With r²SCAN, we obtain for Ba$_2$SiO$_6$C (P1) a magnetic moment per atom of 0.00 Bohr magnetons per atom.